First-principles data

1. α-cristobalite SiO2(101) with 4.9 single silanols per nm², band of the Si-O stretch of OH bonded to Si (mixed with the motion of the slab's own bonds; bend of OH bonded to Si; the higher in wavenumber of 2 such; 6 modes per cell) at the reacting site after the step Hf-O-H* + ZrCl4 → Hf-O-ZrCl3* + HCl (earlier: HfCl4 binds at O-H and loses Cl as HCl, then H2O replaces the grafted group's Cl with OH, releasing HCl (three times)), 1.6 nm² cell: GGA-PBEsol (remark: not checked against measurements; the product may have lower forms; rough, from few k-points) infrared band strength per cell, summed over the two in-plane axes 300 km/mol